| crystal | symmetry | case | theory | remark | result |
|---|---|---|---|---|---|
| gaseous Cr(C8H10)(CO)3 (C8H10 has SMILES Cc1cccc(C)c1) | - | from the crystal with space group P21/m, 2 formula units per primitive cell | rev-vdW-DF2 | - | dipole moment 6.31 D; average Cr-C bond distance 2.086 Å |
| gaseous Ru(CO)4(PH3) | - | name: tetracarbonyl(phosphine)ruthenium | ωB97M-V//ωB97X-D3(BJ) | not checked against measurements | vertical ionization energy 7.85 eV; AIE 6.90 eV |
| bare monoclinic HfO2(001) | - | ordered monolayer of the carboxylic acid C11H5F17O2 (R-COOH → RCOO* + H*, R = 1H,1H,2H,2H-perfluorodecyl, H* on a surface anion), 1.9 molecules per nm², 1 per cell | rev-vdW-DF2 | this kind of calculation missed its lab check; such changes were mostly too negative; includes a rearrangement of the surface | vacuum level shift ΔE_vac on coating, excluding band bending -0.26 eV |
| C2H4 + O → CH2CH + OH reaction with all species adsorbed on Pt(111) | - | - | rev-vdW-DF2 | not checked against measurements | energy change of the surface reaction, each species adsorbed on its own 0.07 eV |
| reaction HBr* → Br* + H* on Si-terminated C54-TiSi2(111) precovered with 8.8 Br per nm² | - | surface cell area 1.36 nm² | rev-vdW-DF2 | this method missed its lab check on clean surfaces' barriers; the surface itself rearranges; the layer has a lower arrangement that the search missed; the layer rearranges into a higher form than its reference, and a lower one may exist; the search may have missed a lower arrangement of the layer; may include a further rebuilding of the surface; the layer is metastable | reverse barrier height, Eb,rev, from products at infinite separation on the surface 2.07 eV |
| freestanding Hf0.5Zr0.5O2 membrane with (100) faces and 2 cation layers, derived from the polar oIII polymorph (Pca2_1) | - | polar axis: c, ordering: alternate Hf/Zr planes, surface substitution: O → 2 F, count on each face: 2 per 26 Å² cell | PBEsol on r2SCAN+rVV10 geometries | not checked against measurements | surface energy σ (mean of both faces, relative to the crystal and free HF and H2O at 0 K) -1.03 J/m2; relative energy (references: monoclinic P21/c bulk, free HF and free H2O, 0 K) -761.1 meV per cation; bulk energy of the parent phase with respect to monoclinic P21/c bulk 55.2 meV per cation; vacuum level offset ΔE_vac (positive polar face minus negative polar face) 0.07 eV |
| Ti2AlN | P63/mmc | Co on Ti's site | r2SCAN | - | q_Bader(Co) -0.15 e; Co magnetic moment 1.63 μB; trace of the relaxation volume tensor -3.2 Å^3; nearest Co–N separation 2.19 Å; nearest Co–Al separation 2.66 Å |
| Lu-doped rutile TiO2 with 2 Lu replacing Ti and 1 O vacancy per 8 formula units | - | minimum-energy arrangement among those tried, cell and ions relaxed to zero stress, Imm2 | PBEsol | not checked against measurements | lowest Γ-point optical phonon frequency (23-atom cell, no LO-TO splitting) 53 cm⁻¹; Gamma-point frequency of the top optical branch (23-atom cell, nonanalytic term omitted) 812 cm⁻¹ |